The reaction Si-O + CH3OH → Si-OCH3 + H-O of one molecule with one Si-O bond in amorphous SiO2 (at one 1.62 Å bond picked for a low product, with the attacked Si bonded to 4 O, and the leaving O to 2 Si at an angle of 143° to the bond) was studied in r2SCAN+rVV10 (remark: not checked against measurements; a learned potential made the glass), where its energy of the molecule beside the bond before it reacts (relative to the free gas and the empty glass) equals -0.47 eV.

Within r2SCAN+rVV10, the reaction Al-O + H2 → Al-H + H-O of one molecule with one Al-O bond in amorphous Al2O3 (at one 1.83 Å bond picked for a low transition state and for a low product, with the attacked Al bonded to 5 O, and the leaving O to 3 Al at angles of 118° and 148° to the bond) (remark: not checked against measurements; a learned potential made the glass; other bonds change too; the search is unsure in glasses with a metal; includes a lasting rearrangement of the glass) is found to have an energy of the molecule beside the bond before it reacts (relative to the free gas and the empty glass) of 0.24 eV.

Within rev-vdW-DF2 on r2SCAN+rVV10 geometries, the reaction Si-C + NH3 → Si-NH2 + H-C of one molecule with one Si-C bond in amorphous SiCN:H dielectric whose H atomic fraction is 39% (represented by Si36N22C28H54) (at a single typical bond 1.85 Å long, where the attacked Si has 1 Si–H, 1 Si–N and 2 Si–C bonds and the leaving C has 1 C–H and 3 C–Si bonds, the reacting one at 106°, 110° and 116° to the others) (remark: not checked against measurements; the glass is a bond-switching model) is found to have an energy of the molecule beside the bond before it reacts (relative to the free gas and the empty glass) of -0.31 eV.

Within r2SCAN on r2SCAN+rVV10 geometries, the reaction B-C + HF → B-F + H-C of one molecule with one B-C bond in amorphous SiBCN with 8% H (modelled as Si28B24N54C8H10) (at one 1.59 Å bond picked for a low transition state, with the attacked B bonded to 2 N and 1 C, and the leaving C to 3 B and 1 Si at angles of 99°, 116° and 126° to the bond) (remark: not checked against measurements; the glass is a bond-switching model; this glass's gap and easiest reactions may be those of defects) is found to have an energy of the molecule beside the bond before it reacts (relative to the free gas and the empty glass) of -0.66 eV.

The reaction Ge-O + HF → Ge-F + H-O of one molecule with one Ge-O bond in amorphous-phase GeO2 (at one 1.76 Å bond picked as typical, with the attacked Ge bonded to O at 1.75, O at 1.76, O at 1.77 and O at 1.77 Å, and the leaving O to 2 Ge at an angle of 126° to the bond) was studied in rev-vdW-DF2 on r2SCAN+rVV10 geometries (remark: not checked against measurements; a learned potential made the glass), where its energy of the molecule beside the bond before it reacts (relative to the free gas and the empty glass) equals -0.51 eV.

Within rev-vdW-DF2 on r2SCAN+rVV10 geometries, the reaction Si-Si + H2O → Si-OH + H-Si of one molecule with one Si-Si bond in Si44O66 model of amorphous SiOₓ with x = 1.5 (at one representative 2.31 Å bond, attacked Si coordinated to 1 O and 3 Si, leaving Si coordinated to 3 O and 1 Si at 105°, 111° and 116° to that bond) (remark: not checked against measurements; the glass is a bond-switching model) is found to have an energy of the molecule beside the bond before it reacts (relative to the free gas and the empty glass) of -0.53 eV.

Within rev-vdW-DF2 on r2SCAN+rVV10 geometries, the reaction Si-CH3 + NH3 → Si-NH2 + CH4 of one molecule with one Si-CH3 bond in organosilicate glass (SiCOH) with one methyl group to each Si (modelled as Si22C22O33H66) (at one 1.84 Å bond picked for a low product, with the attacked Si bonded to 3 O and 1 C, and the leaving C to 3 H and 1 Si at angles of 110°, 112° and 112° to the bond) (remark: not checked against measurements; the glass is a bond-switching model) is found to have an energy of the molecule beside the bond before it reacts (relative to the free gas and the empty glass) of -0.22 eV.

Within r2SCAN on r2SCAN+rVV10 geometries, the reaction Si-O + HF → Si-F + H-O of one molecule with one Si-O bond in amorphous Al2SiO5 (at one 1.57 Å bond picked for a low transition state, with the attacked Si bonded to 4 O, and the leaving O to 1 Si and 1 Al at an angle of 121° to the bond) (remark: not checked against measurements; a learned potential made the glass; other bonds change too; the search is unsure in glasses with a metal) is found to have an energy of the molecule beside the bond before it reacts (relative to the free gas and the empty glass) of -0.19 eV.

The reaction Si-O + NH3 → Si-NH2 + H-O of one molecule with one Si-O bond in porous methylated silica glass (SiCOH) containing two CH3 groups per three Si (modeled by Si27C18O45H54) (at a typical Si–O–Si linkage of 152°, breaking bond 1.62 Å, target Si bonded to 3 O and 1 C, leaving O to 2 Si) was studied in r2SCAN+rVV10 (remark: not checked against measurements; the glass is a bond-switching model), where its energy of the molecule beside the bond before it reacts (relative to the free gas and the empty glass) equals -0.38 eV.

The reaction Si-O + NH3 → Si-NH2 + H-O of one molecule with one Si-O bond in amorphous-phase Si2N2O (at a typical Si–O–Si linkage of 122°, breaking bond 1.61 Å, target Si bonded to 3 O and 1 N, leaving O to 2 Si) was studied in r2SCAN on r2SCAN+rVV10 geometries (remark: not checked against measurements; a learned potential made the glass; other bonds change too), where its energy of the molecule beside the bond before it reacts (relative to the free gas and the empty glass) equals 0.48 eV.

The reaction Si-C + H2 → Si-H + H-C of one molecule with one Si-C bond in Si40O40N18C10H14 model of amorphous SiOCN with 11 at.% hydrogen (at one 1.98 Å bond picked for a low transition state, with the attacked Si bonded to 2 O, 1 N and 1 C, and the leaving C to 2 H and 2 Si at angles of 97°, 109° and 140° to the bond) was studied in PBE0-D3(BJ) on r2SCAN+rVV10 geometries (remark: not checked against measurements; the glass is a bond-switching model), where its energy of the molecule beside the bond before it reacts (relative to the free gas and the empty glass) equals -0.16 eV.

The reaction Si-F + NH3 → Si-NH2 + HF of one molecule with one Si-F bond in FSG (SiOF) with 7 at.% F (modeled as Si36F8O68) (single site chosen for low product energy, bond length: 1.58 Å, attacked Si coordination: 1 F + 3 O, leaving F coordination: 1 Si) was studied in PBE0-D3(BJ) on r2SCAN+rVV10 geometries (remark: not checked against measurements; the glass is a bond-switching model), where its energy of the molecule beside the bond before it reacts (relative to the free gas and the empty glass) equals -0.31 eV.

The reaction P=O + HF → P(F)-OH of one molecule with one P=O bond in borophosphosilicate glass (Si28B6P4O75, B:P:Si = 3:2:14) (at one 1.45 Å bond picked as typical, with the attacked P bonded to O at 1.45, O at 1.57, O at 1.57 and O at 1.58 Å, and the double bond's O to P at 1.45 Å, the 2nd of 2 such) was studied in PBE0-D3(BJ) on r2SCAN+rVV10 geometries (remark: not checked against measurements; the glass is a bond-switching model), where its energy of the molecule beside the bond before it reacts (relative to the free gas and the empty glass) equals -0.78 eV.

The reaction Si-CH3 + NH3 → Si-NH2 + CH4 of one molecule with one Si-CH3 bond in organosilicate glass (SiCOH) with one methyl group to three Si (modelled as Si30C10O55H30) (at one 1.83 Å bond picked for a low product, with the attacked Si bonded to 3 O and 1 C, and the leaving C to 3 H and 1 Si at angles of 109°, 112° and 113° to the bond) was studied in r2SCAN on r2SCAN+rVV10 geometries (remark: not checked against measurements; the glass is a bond-switching model), where its energy of the molecule beside the bond before it reacts (relative to the free gas and the empty glass) equals 0.20 eV.

The reaction Si-C + HCl → Si-Cl + H-C of one molecule with one Si-C bond in organosilicate glass (SiCOH) with 25% of its bridges as Si-CH2-Si (Si32C16O48H32 model) (representative scissile bond of 1.84 Å, attacked Si center bearing 3 O and 1 C, departing C bearing 2 H and 2 Si, angled 105°, 106° and 132° from that bond) was studied in r2SCAN on r2SCAN+rVV10 geometries (remark: not checked against measurements; the glass is a bond-switching model), where its energy of the molecule beside the bond before it reacts (relative to the free gas and the empty glass) equals -0.17 eV.

Within r2SCAN on r2SCAN+rVV10 geometries, the reaction Si-O + H2O → Si-OH + H-O of one molecule with one Si-O bond in amorphous-phase ZrSiO4 (at a representative 1.58 Å Si–O bond, attacked Si coordinated by 4 O, leaving O by 1 Si and 1 Zr, Si–O–Zr angle 140°) (remark: not checked against measurements; a learned potential made the glass; other bonds change too; the search is unsure in glasses with a metal) is found to have an energy of the molecule beside the bond before it reacts (relative to the free gas and the empty glass) of -0.82 eV.